Ti2Ir2Zn (P4/mbm, No. 127) was studied in AM05, where its DOS near EF (about ±0.2 eV) equals 0.759 states/eV per atom.
Within PET-OMat-S (machine-learned potential), Zn2HgTe3 (P1, No. 1) is found to have a lowest Γ-point phonon frequency excluding acoustic modes (imaginary reported as negative) of 20.40 1/cm.
Within WC, Zr2Sn (I4/mcm, No. 140) is found to have a DOS near EF (about ±0.2 eV) of 0.545 states/eV per atom.
Within optB88-vdW, PdAgZnGa (F-43m, No. 216) is found to have an average volume per atom of 15.9 Å³ per atom.
Within MACE-MPA-0+D3(BJ) (machine-learned potential), HgGe2O5 (P-1, No. 2) is found to have a GH of 46.57 GPa, a Hill Young's modulus EH of 122.8 GPa, a Voigt-Reuss-Hill Poisson ratio ν_VRH of 0.318, a longitudinal sound velocity vl (polycrystalline) of 4.878 km s⁻¹, a transverse elastic wave velocity in the polycrystal of 2.519 km s⁻¹ and a Debye temperature ΘD from the average sound velocity of 366.3 K.
Within r²SCAN, Si5CSn4 (R3m) (-1% biaxial strain in the (11-20) plane) is found to have a cell length c of 49.36 Å, a ρ_calc of 4.498 g/cm³, a mean nearest-neighbour (NN) spacing of 2.392 Å, a shortest Sn nearest-neighbour distance of 2.201 Å, a longest Sn bond length in the first coordination shell of 2.584 Å and an ε⊥ (normal to the (11-20) plane) of 0.597 %.
BaV3O8 (C2/m, No. 12) was studied in BEEF-vdW (remark: doubtful: the average over energy may be far from the value at the Fermi level itself, and can even change the other way), where its DOS near EF (about ±0.4 eV) equals 0.282 states/eV per atom.
Sb2S2Se (R3m) was studied in LDA, where its ΔHf equals -0.32 eV per atom.
Cd7ZnSeTe7 (R3m) was studied in SevenNet-0 (machine-learned potential), where its average volume per atom equals 34.7 Å³ per atom.
Within evGW@r2SCAN, As2SSe2 (C2/m, No. 12) (at 0.5 GPa) is found to have a theoretical Eg of 1.28 eV. As measured, As2SSe2 (amorphous) at ambient pressure has an optical gap of 1.94 eV.
Hf3Zr3CoBi2 (P-62m) (-1% biaxial strain in the (0001) plane) was studied in r²SCAN, where its average volume per atom equals 21.4 Å³ per atom.
Within PBEsol, SrAs2Se3S (P1, No. 1) (P1 order with 41% unlike pairs) is found to have an average volume per atom of 27.4 Å³ per atom.
inverse spinel magnesium orthotitanate (Imma, No. 74) (+1.5% biaxial strain in the (001) plane) was studied in PBEsol, where its theoretical Eg (direct) equals 2.700 eV.
Within PBEsol+DMFT, D03 Fe3Ge (-1% biaxial strain in the (110) plane) is found to have a theoretical Eg of 0.00 eV.
Cd2Hg2ZnSe3S2 (Cm) (+1% biaxial strain in the (100) plane) was studied in r²SCAN, where its E_strain equals 1.151 meV/atom and its average in-plane stress (tensile positive) equals 0.768 GPa.
Within HISS, Ta8Co2AlGa (P422, No. 89) (-2% biaxial strain in the (001) plane) is found to have an average volume per atom of 15.7 Å³ per atom.
Fe6BGe2 (P-62m) was studied in HSE06, where its DOS near EF (about ±0.2 eV) equals 0.316 states/eV per atom, its spin polarization ratio near the Fermi energy equals -14.61 % and its maximum local spin moment equals 3.047 μ_B.
Within MACE-MPA-0 (machine-learned potential), Cr2W5 (C2/m, No. 12) is found to have a lowest Γ-point phonon frequency excluding acoustic modes (imaginary reported as negative) of 103.2 1/cm.
Within PET-MAD-S 1.6 (machine-learned potential), MgIr2Al2 (Pmmn) is found to have a lowest Γ-point phonon frequency excluding acoustic modes (imaginary reported as negative) of 60.74 1/cm.
La2AgAuSn4 (Amm2) was studied in PET-OMat-S (machine-learned potential), where its average volume per atom equals 26.3 Å³ per atom.
BaYZn2Ga2 (P-3m1, No. 164) was studied in PBEsol, where its ΔHf equals -0.51 eV per atom.
Within HSE06, Pb2ScBiSn2O9 (Cmmm, No. 65) (on the lattice of Ba2ScBiSn2O9) is found to have a theoretical Eg of 3.09 eV.
Ge6Se5Te (C2/m, No. 12) (at 0.5 GPa) was studied in r²SCAN, where its theoretical Eg equals 0.00 eV.
Within r²SCAN, PbBi2O6 (P-31m, No. 162) is found to have a hole effective mass mh* harmonically averaged over directions of 0.614 mₑ.
Within r2SCAN-L, TiCoCu (I4mm, No. 107) is found to have a DOS near EF (about ±0.2 eV) of 0.688 states/eV per atom, a mean Fermi velocity ⟨vF⟩ of 2.380 10⁵ m/s, a spin polarization ratio near the Fermi energy of -38.50 % and a maximum local spin moment of 0.790 μ_B.
Pd2NiSn (P4/nmm, No. 129) was studied in HSE06, where its C33 equals 194.1 GPa, its C44 equals 76.87 GPa, its Voigt-Reuss-Hill Poisson ratio ν_VRH equals 0.379, its longitudinal sound velocity vl (polycrystalline) equals 4.579 km s⁻¹, its transverse elastic wave velocity in the polycrystal equals 2.019 km s⁻¹ and its Debye temperature ΘD from the average sound velocity equals 276.3 K.
Within PBEsol, HfMoN2 (P-6m2) (-0.75% biaxial strain in the (10-10) plane) is found to have an average volume per atom of 10.7 Å³ per atom.
Within r²SCAN, Ag3Ga2InSeS5 (P1, No. 1) is found to have an average volume per atom of 23.0 Å³ per atom.
Within PBEsol, InB3AsSb3 (Pmm2, No. 25) is found to have a DOS near EF (about ±0.2 eV) of 0.259 states/eV per atom.
MgCd2Zn2O5 (I-4m2, No. 119) was studied in SCAN+rVV10, where its average volume per atom equals 13.4 Å³ per atom.
TiNbCu4Al2 (P4/mmm, No. 123) (-1% biaxial strain in the (001) plane) was studied in r²SCAN (remark: doubtful), where its total magnetic moment per atom equals 0.16 μ_B/atom.
Within SevenNet-l3i5 (machine-learned potential), cubic Laves phase LaFe2 is found to have a B0 of 101 GPa.